According to DFT (PBE), the (10-11) surface of PdNi4 in R-3m (4.5 Å film) has a density of states within about 0.2 eV of the Fermi level of 1.865 states/eV per atom, a spin polarisation near the Fermi level of -80.79 % and a largest spin moment on one atom of 0.876 μB.
According to PBE+rVV10L, cubic CP₃Ta₄ in Pm3̄m, No. 221 has a density of states within about 0.4 eV of the Fermi level of 0.543 states/eV per atom.
At the DFT (PBE) level, neutral indium on the aluminum site (site 1 of 2) in monoclinic Al₂Ga₂InSb₅ in Cm, No. 8 (30-atom cell, from the pure elements) shows a defect formation energy of 0.14 eV.
At the MACE-MPA-0 (machine-learned potential) level, trigonal Au₂In₃Ni₂Sn₃ in P3m1, No. 156 shows a shear modulus (Hill average) of 24.34 GPa, a Young's modulus (Hill average) of 65.46 GPa, an elastic constant C11 of 96.56 GPa, an elastic constant C12 of 57.06 GPa, an elastic constant C13 of 52.93 GPa and an elastic constant C33 of 113.7 GPa.
At the PET-OMat-S (machine-learned potential) level, rhombohedral C₂NbTa(112̄0) surface in R3̄m, No. 166 (6.3 Å film) shows a surface energy of 2.85 J/m².
At the vdW-DF-cx level, a (001) film of FeCo3 (about 8 Å thick ({111} on the underlying cubic axes), with Mn for the outermost Fe) shows a net moment of 1.82 μB per atom.
According to revPBE+D3(BJ), KSn4P3O12 in R3c has a calculated band gap of 3.86 eV.
According to DFT (PBEsol), a sheet of Zr3Cl4F2 (remark: doubtful: the cell and its end members may not have kept one structure) has an energy of mixing from ZrCl2 and ZrF2 as such sheets of 3.703 meV/atom.